Calculations on Re diffusion along the Σ5(310)[001] symmetric tilt GB in bcc Mo with RPBE (remark: the same calculation in r2SCAN missed its lab check) yield a ΔE_sub of Re relative to the most stable Re state there of 0.00 eV and an interstitial or interstitialcy Re defect energy, with the most stable Re state there as zero of 1.80 eV.

With DD-PBE0 on HSE06 geometries, we obtain for C on O's site next to C on O's site in monoclinic ZrO2 in P21/c (charge -1, spin 1/2, on the O site with 4 Zr at a mean 2.21 Å and the O site with 3 Zr at a mean 2.09 Å, about C1 symmetry, nucleus: Zr with 6 O at 2.11 to 2.21 Å and 1 C at 2.41 Å, 2.95 Å from the atom with the most spin) (remark: not checked against measurements; this charge is never the stable one) a ⁹¹Zr quadrupole coupling constant CQ of -20.3 MHz.

Calculations on an ordered monolayer of the thiol C10H5F17S (R-SH → RS* + H*, R = 1H,1H,2H,2H-perfluorodecyl, H* on a surface anion) on uncoated rutile-phase GeO2(110) with rev-vdW-DF2 (remark: this kind of calculation missed its lab check; sensitive to the slab's thickness) yield an optimal packing density among 2.24, 2.8 and 3.74 (lowest energy per molecule) of 2.80 molecules/nm².

With RPBE on r²SCAN geometries, we obtain for Ti(Hf) in hafnium carbide in Fm-3m (element-rich limits at μi = μi(pure element) or where a vacancy formation energy reaches zero, other compounds neglected) (remark: not checked against measurements) a Ti impurity formation energy in the Hf-rich limit, referenced to bulk Ti of -0.26 eV and a Ti impurity formation energy in the C-rich limit, referenced to bulk Ti of -1.38 eV.

With r²SCAN, we obtain for a Zn atom (bonded to 4 O; to 5 O without the defect; 2.73 Å from the defect) at an O vacancy (charge +2; the missing O was bonded to 4 Zn; nearest metals Zn at 2.4 Å, Zn at 2.5 Å, Zn at 2.7 Å, Zn at 2.8 Å and Zn at 3.2 Å) in amorphous Ga-Zn-O with Ga:Zn = 1:2 (remark: such values missed their lab check; a learned potential made the glass; the sign means little, as η is near 1) a C_Q(⁶⁷Zn) of 25.8 MHz and a η (EFG) of 0.91.

With r²SCAN, we obtain for the S(C)-N(i) complex in 4H-silicon carbide in P6_3mc (most stable geometry for each charge state) (remark: not checked against measurements) a lowest eigenvalue of the elastic dipole tensor in charge state -1, with the Fermi level at the VBM (positive for lattice expansion) of 25.6 eV, a second-largest principal value of the elastic dipole tensor Pij at q = -1 with the Fermi level at the valence band edge (positive sign for expansion) of 27.6 eV and a largest principal elastic dipole component, q = -1, Fermi level referenced to and set at the VBM (positive sign for lattice dilation) of 36.6 eV.

Calculations on an extra Mo atom in amorphous SiO2 of ordinary density, built by bond switching (charge 0, mean over cells' lowest sites) with DD-PBE0 on r²SCAN geometries (remark: not checked against measurements; the glass is a bond-switching model) yield a solution energy relative to an isolated Mo atom of -0.48 eV.

With r²SCAN on r²SCAN+rVV10 geometries, we obtain for a free-standing (001) film of 6 cation layers cut from monoclinic (P21/c) HfO2 (2×1 cell, bare, doped with 1 Mg for Hf and 1 O vacancy per 53 Å² cell, dopants in the middle layers) (remark: not checked against measurements) an energy of solution of Mg from B1 MgO, releasing monoclinic HfO2 of 2.048 eV per Mg and an absolute value of the change in the vacuum potential jump on dopant incorporation of 0.63 eV.

With LAK on r²SCAN geometries, we obtain for an In atom (bonded to 5 O; to 6 O without the defect; 2.55 Å from the defect) at an O vacancy (charge +2; the missing O was bonded to 3 In and 2 Zn; nearest metals In at 2.3 Å, Zn at 2.5 Å, In at 2.5 Å, Zn at 2.5 Å and In at 2.6 Å) in amorphous In-Ga-Zn-O (In:Ga:Zn = 4:1:1) (remark: such values missed their lab check, which had only other elements; a learned potential made the glass; includes a lasting rearrangement of the glass) a ¹¹⁵In quadrupolar coupling constant C_Q of 213 MHz.

Calculations on a primary Al recoil in aluminum arsenide in F-43m (PKA bonded to 4 As, 144-atom supercell, 0 K, recoil along [-1 1 0.2], 43° from the direction to a bonded neighbor, impact parameter 0.6 Å relative to the Al atom 4.0 Å ahead) with r²SCAN molecular dynamics yield a maximum excursion d_max of the primary knock-on atom (PKA) following a recoil of 6.91 eV of 2.65 angstrom, a maximum excursion d_max of the primary knock-on atom (PKA) following a recoil of 8.29 eV of 3.01 angstrom, a maximum excursion d_max of the primary knock-on atom (PKA) following a recoil of 9.95 eV of 3.65 angstrom, a maximum excursion d_max of the primary knock-on atom (PKA) following a recoil of 10.9 eV of 5.12 angstrom and a maximum excursion d_max of the primary knock-on atom (PKA) following a recoil of 11.9 eV of 5.27 angstrom.

Calculations on a Zn atom (bonded to 6 O; 3.60 Å from the defect) at interstitial H (charge -1; as H on metal; nearest metals Ga at 1.5 Å, Zn at 2.4 Å, Ga at 2.5 Å, Ga at 2.9 Å and Ga at 3.3 Å) in amorphous Ga-Zn oxide (Ga:Zn = 2:1) with HSE06 on r²SCAN geometries (remark: such values missed their lab check; a learned potential made the glass; usually not the lowest form at this charge) yield a C_Q(⁶⁷Zn) of -24.6 MHz.

With GGA-PBEsol, we obtain for the band of the antisymmetric C-H stretch of CH3 bonded to Al (2 modes per cell) at the reacting site after the step AlMe2* → AlMe* + Me* (earlier: AlMe3 monomer dissociates at its bond to Me) on clean a-InGaZnO4 (1.2 nm² surface cell) (remark: such values missed their lab check in r2SCAN+rVV10; one small patch, and a learned potential made the glass; the product may have lower forms) an ω_harm (intensity-weighted mean) of 3041 cm^-1.

With r²SCAN ΔSCF, we obtain for a Ga atom (neighbours O at 1.88, 1.90, 1.94 and 1.97 Å; H at 1.74 Å; nearest metal Ga at 2.93 Å; 1.74 Å from the defect) at an O vacancy holding two H (charge 0; as two H on metals; the missing O was bonded to 3 Ga; nearest metals Ga at 1.7 Å, Ga at 1.9 Å, Ga at 2.1 Å, Zn at 2.9 Å and Ga at 3.0 Å) in amorphous Ga-Zn-O with Ga:Zn = 5:1 (remark: not checked against measurements; a learned potential made the glass) a Ga 2p XPS binding energy shift vs. the mean over Ga atoms in the defect-free film of -0.02 eV.

Calculations on Co(CO)3(NO) adsorbed on TiN(111), with a full layer of NH in the places of the next N (coverage 1.08 per nm², intact) with r²SCAN+rVV10 (remark: an idealized termination) yield a surface deformation energy of 0.01 eV, a deformation energy of the adsorbate of 0.03 eV, an interaction energy of the deformed adsorbate and surface of -0.58 eV and a nonlocal dispersion contribution to the adsorption energy of -0.34 eV.

With HSE06, we obtain for Se(O) in beta-gallium oxide in C2/m (charge +1, spin 1/2, on the O site with 3 Ga at a mean 1.91 Å, about C1 symmetry, nucleus: Ga with 5 O at 1.92 to 2.14 Å and 1 Se at 2.40 Å, 2.4 Å from the atom with the most spin) (remark: this charge is never the stable one; the isotropic part lacks core polarization) a smallest-magnitude principal value of the ⁶⁹Ga hyperfine tensor of -39.0 MHz, a ⁶⁹Ga principal hyperfine coupling constant (second largest in magnitude) of -40.2 MHz and a principal value of A(⁶⁹Ga) with the greatest magnitude of -41.1 MHz.

Calculations on t-phase HfO2 (space group P42/nmc) with 3.12 cation% Ca and 3.12 cation% W (fully relaxed, single Hf30CaWO64 SQS) with r²SCAN+rVV10 yield a crystal volume per cation-sublattice site of 33.17 Å³.